Crystal; Symmetry; Case; Theory; Remark; Result
trigonal K3BrI2; P-3m1, trigonal; -; PBEsol; without LO-TO splitting; top zone-centre optical mode 137 cm-1
orthorhombic Ca6SiGeO2; Imm2, orthorhombic; pressure: 2 GPa; HSE06; -; atomic volume 20 Å3/atom